First-principles data

| Crystal | System | Theory | Remark | Result |
|---|---|---|---|---|
| transition state of the gas-phase protolysis Rh(cod)Cp + CH3OH → Rh(CH3O)(cod) + CpH | singlet path; cod: 1,5-cyclooctadiene | ωB97X-D3(BJ) | - | length of the developing hydrogen–carbon bond 1.25 Å; Mayer bond order between the bond-forming H and C atoms 0.63 |
| H/Si(100)-(2×1) at one H per dimer atom | AsH3 adsorbed, 10 Pa gas pressure, 1.18 nm² cell | transition-state theory on optB88-vdW//r²SCAN+rVV10 | not checked against measurements | log₁₀ of the equilibrium fractional surface coverage of the undissociated molecule at 250 °C, reactions excluded -8.6 |
| ferroelectric orthorhombic (Pca2_1) ZrO₂(001) sandwiched between short-circuited Si-terminated CoSi₂(001) electrodes | idealized single-domain stack with sharp interfaces, film of 8 cation planes, its in-plane lattice imposed on CoSi₂ (CaF2 prototype), polarization taken as the change from cubic fluorite | TASK on r²SCAN+rVV10 geometries | the same calculation in HSE06 missed its lab check | n-type SBH (polarization away from the interface) 1.69 eV; electron SBH at the interface on the head side of the polarization vector 1.71 eV; hole barrier height for polarization directed away from the interface 3.39 eV; p-type SBH (polarization into the interface) 3.38 eV |
| initially bare MgO(100), after replacing 2.8 O per nm² by 2 Cl each | reaction O(surface) + Cl2(g) → 2 Cl(surface) + 1/2 O2(g), 1.41 nm² cell | RPBE//r²SCAN+rVV10 | not checked against measurements; a rebuilt layer, which a real surface needn't reach | cumulative average reaction energy up to this coverage, starting from zero -0.13 eV |
| the (21-32) twin boundary in hcp Ti | - | LDA + Landauer transport | the same calculation in r2SCAN missed its lab check; its magnetic state is unsure | Sharvin-corrected specific resistance 2.40 fΩ m²; mean electron reflectance 60.6 %; Landauer conductance per unit cross-sectional area 0.2531 ×10¹⁵ S/m² |
| one Cl atom replacing one O atom in amorphous In-Ga-Zn oxide (In:Ga:Zn atomic ratio 3:1:1) | where the host O had bonds of 1.87 Å to Ga and 2.18, 2.25 and 2.30 Å to In, Fermi level at the bottom of the conduction band, with respect to 1/2 Cl₂ and 1/2 O₂ | r2SCAN meta-GGA | a learned potential made the glass; not checked against measurements; one site in one model | formation energy in charge state +1 2.34 eV |
| In-Ga-Zn oxide (amorphous, 10:1:1 metal atomic ratio) | In atom (neighbours O at 2.11, 2.11, 2.11, 2.23, 2.26 and 2.30 Å; nearest metal Ga at 3.02 Å; 5.13 Å from the defect) at an O vacancy (charge +1; the missing O was bonded to 2 In and 1 Ga; nearest metals Ga at 2.0 Å, In at 2.3 Å, In at 2.7 Å, Zn at 3.6 Å and Ga at 3.8 Å) | LAK on r²SCAN geometries | a learned potential made the glass; this form is never the stable one in HSE06 | s-orbital spin population in the atom's PAW sphere 0.002 electrons; np↑ − np↓ within the atomic PAW sphere 0.002 electrons; d-projected spin population within the atomic PAW sphere 0.001 electrons |
| gas-phase ion-pair formation e⁻ + SiMe2(OSiMe3) → SiMe2⁺ + OSiMe3⁻ + e⁻ | - | B2GP-PLYP-D3(BJ)//ωB97X-D3(BJ) | not checked against measurements | minimum energy thermochemically required for the reaction at 0 K 9.37 eV |